Computed values

DD-PBE0 on HSE06 geometries predicts that the Ca_{Al}–Zr_{Al} center in aluminum nitride (charge -1, spin 1/2, about Cs symmetry, nucleus: N with 4 Al at 1.92 to 1.95 Å and 1 Zr at 2.73 Å, 2.73 Å from the atom with the most spin) (remark: rough, as it's sensitive to the k-mesh) has an isotropic ¹⁴N hfcc of 3.05 MHz and an axial part b of the ¹⁴N hyperfine interaction (A∥ = a_iso + 2b) of 0.76 MHz.